r2SCAN+rVV10 gives a surface W atom (bonded to 10 W, and to 3 C of the adsorbate; 0.1 Å above the adsorbate-free surface's top heavy atom) beside intact adsorbed acetylacetone (enol) on bare W(110) slab (coverage 0.88 per nm²) a smallest bonded W–W distance of 2.71 Å, a maximum bond distance r$_{max}$(W–W) of 3.26 Å, a minimum W–C bond distance to the adsorbed species of 2.20 Å and a largest W(surface)–C(adsorbate) bond distance of 2.53 Å.